First-principles data

- Ti$_{3}$Au$_{3}$Zn$_{3}$AlGa$_{2}$ in P-1: PET-OMAD-S (machine-learned potential) bulk modulus B$_{0}$ 124 GPa
- ScFeSi in P4/nmm: PET-OMat-S (machine-learned potential) bulk modulus B$_{0}$ 108 GPa